Simulation summary

Formula	Theory	Result
Fm-3m Pt(111) on R-3m MgCN2(01-12)	r2SCAN+rVV10	shortest interatomic distance across the interface 2.16 Å; interfacial dipole 1.39 eV
Al (110) on a Bi2SiO5 (100) substrate	r2SCAN+rVV10	shortest interatomic distance across the interface 1.75 Å; interfacial dipole -1.07 eV
Ni3Se2 (11-20) on a ferroelectric orthorhombic HfO2 (110) substrate, lattice match 2	r2SCAN+rVV10	shortest interatomic distance across the interface 1.86 Å; interfacial dipole 0.893 eV
Pt (100) on a NaTmS2 (10-14) substrate	r2SCAN+rVV10	shortest interatomic distance across the interface 2.34 Å; interfacial dipole 1.90 eV
ZrN (100) on a Nd2O3 (0001) substrate	r2SCAN+rVV10	shortest interatomic distance across the interface 2.10 Å; interfacial dipole -0.423 eV
RbBr (100) on a Si (111) substrate, lattice match 2	r2SCAN+rVV10	shortest interatomic distance across the interface 2.44 Å
PrMg2 (111) on a CaMg2Bi2 (0001) substrate	r2SCAN+rVV10	shortest interatomic distance across the interface 2.92 Å; interfacial dipole 0.253 eV
TiN (100) on a MgAl2C2 (0001) substrate	r2SCAN+rVV10	shortest interatomic distance across the interface 2.03 Å; interfacial dipole -0.454 eV
hexagonal C (0001) on a Ca2Si (001) substrate	r2SCAN+rVV10	shortest interatomic distance across the interface 2.77 Å; interfacial dipole 1.32 eV
Ac (110) on a Ba2CaWO6 (112) substrate, lattice match 3	r2SCAN+rVV10	shortest interatomic distance across the interface 2.59 Å; interfacial dipole 0.526 eV
Bi4Se3 (0001) on a CaGeN2 (110) substrate	r2SCAN+rVV10	shortest interatomic distance across the interface 2.25 Å; interfacial dipole 0.875 eV
Fm-3m LaS(100) on R-3m CaCN2(01-12)	r2SCAN+rVV10	shortest interatomic distance across the interface 2.80 Å; interfacial dipole 0.274 eV
CoGa3 (001) on a cubic CdSe (100) substrate	r2SCAN+rVV10	shortest interatomic distance across the interface 2.36 Å; interfacial dipole -1.54 eV
ScS (100) on a BeO (10-10) substrate	r2SCAN+rVV10	shortest interatomic distance across the interface 2.39 Å; interfacial dipole -0.0369 eV
I4/mmm In(110) on Fm-3m BaS(100)	r2SCAN+rVV10	shortest interatomic distance across the interface 2.66 Å; interfacial dipole 1.38 eV
P63/mmc Tm(10-10) on Fm-3m BaTe(100)	r2SCAN+rVV10	shortest interatomic distance across the interface 3.27 Å; interfacial dipole 0.920 eV